DFT results

r2SCAN+rVV10 run on dimer-reconstructed Si(100)-(2×1) surface with each dimer atom capped by one Cl, etch step (*Ge)(*Si)(*SiCl)SiCl + Cl(g) → (*Si)(*SiCl)SiCl2 + *Ge• (Cl• breaking the Si-Ge back bond, from the Si side; Ge in place of one of the site's Si neighbours), 1.18 nm² supercell (remark: its electronic state is in doubt; other bonds change too; the etchant has already bound at the start; the saddle may be that of another motion; without the halogen atom's spin-orbit coupling) finished: zero-point correction to the transition-state energy (relative to the separated reactants) = 0.01 eV
r2SCAN+rVV10 run on bare surface of noncrystalline Al2O3, etch step COF2(g) → COF (on 1 Al and 1 O) + F (on 1 Al), with the surface's O-Al parted (COF2 breaking its C-F bond), cell area 1.11 nm² (remark: one patch of a glass that a learned potential made; the saddle covers only a later part of the step) finished: zero-point correction to the transition-state energy (relative to the separated reactants) = 0.04 eV
r2SCAN+rVV10 run on Si0.5Ge0.5(100)-(2×1) slab with every dimer atom bonded to a single Cl, etch step (*Ge)(*Si)GeCl2 + Cl(g) → (*Si)GeCl3 + *Ge• (Cl• breaking the Ge-Ge back bond; once the site has reacted with 1 Cl2), at a site where one Ge atom starts bonded to Cl at 2.18, Cl at 2.27, Si at 2.44, Ge at 2.53 Å, 1.22 nm² cell (remark: includes the strain of a crowded layer; one random arrangement of the alloy; the saddle may be that of another motion; without the halogen atom's spin-orbit coupling) finished: zero-point correction to the transition-state energy (relative to the separated reactants) = 0.01 eV
r2SCAN+rVV10 run on amorphous-phase GeSe, reaction Ge-Se + HCl → Ge-Cl + H-Se of one molecule with one Ge-Se bond, a 2.43 Å bond chosen as representative, in a 104° Ge–Se–Ge bridge, with 2 Se and 1 Ge on the attacked Ge and 2 Ge on the leaving Se (remark: a learned potential made the glass; the attacked bond doesn't fully break) finished: zero-point correction to the transition-state energy (relative to the free gas and the empty glass) = -0.04 eV, zero-point correction to the reaction energy (from the free gas and the empty glass) = 0.05 eV
r2SCAN+rVV10 run on P2O5-SiO2 glass with an atomic ratio Si:P of 8:1 (model composition Si32P4O74), reaction P=O + HCl → P(Cl)-OH of one molecule with one P=O bond, attack on P with 4 O ligands, at one double bond of length 1.45 Å selected for a low TS, its O attached to 1 P (remark: the glass is a bond-switching model; the highest of 2 saddles) finished: zero-point correction to the transition-state energy (relative to the free gas and the empty glass) = 0.13 eV
r2SCAN+rVV10 run on amorphous-phase Nb2O5, reaction Nb-O + HF → Nb-F + H-O of one molecule with one Nb-O bond, attack on Nb bonded to 6 O, cleaving one typical 1.9 Å bond to O that links 3 Nb, at 106° and 131° to that bond (remark: a learned potential made the glass; the attacked bond doesn't fully break) finished: zero-point correction to the transition-state energy (relative to the free gas and the empty glass) = 0.01 eV, zero-point correction to the reaction energy (from the free gas and the empty glass) = 0.12 eV
r2SCAN+rVV10 run on amorphous-phase Si2N2O, reaction Si-N + H2S → Si-SH + H-N of one molecule with one Si-N bond, one representative bond, length 1.75 Å, reacting Si center with 1 O and 3 N neighbors, departing N with 3 Si at 87° and 134° relative to the bond (remark: a learned potential made the glass; the attacked bond doesn't fully break) finished: zero-point correction to the transition-state energy (relative to the free gas and the empty glass) = 0.03 eV, zero-point correction to the reaction energy (from the free gas and the empty glass) = 0.17 eV
r2SCAN+rVV10 run on amorphous GeO2, reaction Ge-O + CH3OH → Ge-OCH3 + H-O of one molecule with one Ge-O bond, at one 1.75 Å bond picked for a low transition state, with the attacked Ge bonded to 4 O, and the leaving O to 2 Ge at an angle of 113° to the bond (remark: a learned potential made the glass; the attacked bond doesn't fully break) finished: zero-point correction to the transition-state energy (relative to the free gas and the empty glass) = -0.06 eV, zero-point correction to the reaction energy (from the free gas and the empty glass) = 0.04 eV
r2SCAN+rVV10 run on amorphous Al3O3N, reaction Al-O + H2 → Al-H + H-O of one molecule with one Al-O bond, at one 1.74 Å bond picked for a low transition state, with the attacked Al bonded to 3 O and 1 N, and the leaving O to 3 Al at angles of 117° and 126° to the bond (remark: a learned potential made the glass; the attacked bond doesn't fully break) finished: zero-point correction to the transition-state energy (relative to the free gas and the empty glass) = 0.13 eV
r2SCAN+rVV10 run on amorphous-phase Si4O5N2, reaction Si-O + H2 → Si-H + H-O of one molecule with one Si-O bond, one site chosen for a low TS energy: bond length 1.69 Å, Si under attack bound to 3 N and 1 O, departing O bound to 2 Si, ∠Si–O–Si = 94° (remark: a learned potential made the glass; other bonds change too) finished: zero-point correction to the transition-state energy (relative to the free gas and the empty glass) = 0.15 eV